DFT results

We ran HISS on an O vacancy with added 2 H near the interface of monoclinic HfO2(001) on amorphous SiO2 (0.2 Å into the monoclinic HfO2 from interface 1) (remark: one site in one model; the passivant doesn't stay bonded at the defect; the defect moves or rebonds away from this site; a nearby site is lower; a lower state of another sort isn't counted; includes a wider rearrangement of the stack; the same calculation in HSE06 missed its lab check) and found that its defect level (+4/+2) measured from the valence band edge of monoclinic HfO₂ is 3.89 eV.